Q: What does DFT (r2SCAN) give for a tantalum dopant on an indium site in AlInP<sub>2</sub> (space group P-4m2)?
A: The distance from the Ta atom to its nearest neighbour, P (charge +2) is 2.42 Å, the displacement of the Ta atom from the lattice site (charge +2) is 0.02 Å, the distance from the Ta atom to its nearest neighbour, P (charge +1) is 2.45 Å, the displacement of the Ta atom from the lattice site (charge +1) is 0.01 Å, the distance from the Ta atom to its nearest neighbour, P (charge 0) is 2.46 Å and the displacement of the Ta atom from the lattice site (charge 0) is 0.01 Å.